Calculated properties

Ba4S3O in C2/m was studied in r²SCAN+rVV10, where its formation energy from the elements equals -2.44 eV per atom.

Experiment gives MoCl3 (α, C2/m) a formation enthalpy of -403.3 kJ/mol (298.15 K). MoCl3 in R-3c was studied in mBEEF (remark: not the ground state), where its formation energy from the elements equals -1.03 eV per atom.

ZrSn3S7Te in P3m1 was studied in rVV10, where its formation energy from the elements equals -0.69 eV per atom.

Al3InN2As2 in P3m1 was studied in LDA, where its formation energy from the elements equals -0.45 eV per atom.

Within optB86b-vdW, SnCoLiNaO4 in P2/m (remark: doubtful: it includes the strain energy of another functional's geometry) is found to have a formation energy from the elements of -1.64 eV per atom.

Within HSE06, Sn2Ge7Si in P1 is found to have a formation energy from the elements of 0.04 eV per atom.

Within r2SCAN, CaNiAuSi2 in I-4m2 is found to have a formation energy from the elements of -0.53 eV per atom.

Within PET-OMat-S (machine-learned potential), Ga3In2As3Sb2 in R3m is found to have a formation energy from the elements of -0.18 eV per atom.

Within r2SCAN, Mo2AlCsO8 in P-3m1 is found to have a formation energy from the elements of -2.45 eV per atom.

Al4PtRu3 in Pmmm was studied in PET-OMat-S (machine-learned potential), where its formation energy from the elements equals -0.79 eV per atom.

BTeF in R3m was studied in PET-MAD-S 1.6+D3(BJ) (machine-learned potential), where its formation energy from the elements equals -1.14 eV per atom.

Within vdW-DF2, Ag3La2Ba in P4/mmm is found to have a formation energy from the elements of -0.36 eV per atom.

Within PET-OMat-S (machine-learned potential), RbKZn2Bi2 in P-3m1 is found to have a formation energy from the elements of -0.25 eV per atom.

Hf2SiN in P63/mmc was studied in MS2, where its formation energy from the elements equals -1.14 eV per atom.

Within MACE-MPA-0+D3(BJ) (machine-learned potential), SnCd4S5 in Imm2 is found to have a formation energy from the elements of -0.58 eV per atom.

Within PET-OMat-S (machine-learned potential), Mg4CdSSe4 in I-4m2 is found to have a formation energy from the elements of -1.15 eV per atom.

Within WC, InAlAg2MgSr in C2/m (remark: doubtful: it includes the strain energy of another functional's geometry) is found to have a formation energy from the elements of -0.30 eV per atom.

Within SevenNet-0+D3(BJ) (machine-learned potential), In2CaO4 in P21/m is found to have a formation energy from the elements of -2.03 eV per atom.

Within PET-OMAD-S (machine-learned potential), InAl4P3Bi2 in R3m is found to have a formation energy from the elements of -0.15 eV per atom.

BaNbSbO6 in Cm was studied in MACE-MPA-0+D3(BJ) (machine-learned potential), where its formation energy from the elements equals -2.45 eV per atom.

CdMgLi2 in Fm-3m was studied in HSE06, where its formation energy from the elements equals -0.17 eV per atom.

CuPt6Mg in Fm-3m was studied in rSCAN, where its formation energy from the elements equals -0.37 eV per atom.

LiPdH in P4/mmm was studied in HSE06, where its formation energy from the elements equals -0.50 eV per atom.

Within r2SCAN, In2Au4SbBi in Fmmm (remark: doubtful: it includes the strain energy of another functional's geometry) is found to have a formation energy from the elements of -0.11 eV per atom.